Computed values

When the point defect In(C) in cubic diamond (carbon) (charge +1, 2 unpaired electrons) is calculated with r2SCAN (remark: rough, as its spin state depends on the k-points), the In off-site displacement Δr is 0.03 Å.